crystal, system, method, remark, result
rutile TiO2 with 3 Ti replaced by Ta and 1 by Li in a supercell of 16 formula units, "minimum-energy configuration among those examined, no residual stress, sp. gr. Cm, rutile parent-cell axes (a ≤ b)", PBEsol, not checked against measurements; the rutile cell can't hold a distortion that may lower it, lattice parameter a 4.635 Å; b lattice parameter 4.635 Å; length of lattice vector c 2.963 Å; V_f.u. 31.83 Å3
Zn-doped polar orthorhombic ZrO2 (Pca2₁) with Zn on 3.12% of cation sites and charge-compensating vacancies on 1.56% of O sites, "(001) film, +2% epitaxial strain, one Zr31ZnO63 SQS supercell", PBEsol, not checked against measurements, lattice parameter a 5.356 Å; unit-cell parameter b 5.150 Å; unit-cell dimension along the c axis 5.023 Å
rock salt Al0.75Sc0.25N with Be on 2.08% of the cation sites and O on 2.08% of the anion sites, "stress-free, one quasi-random Al35Sc12BeN47O cell", LDA, not checked against measurements, lattice parameter a 4.135 Å
"polar orthorhombic (Pca21) HfO2 with Sr on 3.12% of the cation sites, compensating vacancies on 1.56% of the O sites and uncompensated vacancies on 3.12% of the O sites", "stress-free, one quasi-random Hf31SrO61 cell", r2SCAN, not checked against measurements, lattice parameter a 5.257 Å; unit-cell parameter b 5.030 Å; unit-cell dimension along the c axis 5.068 Å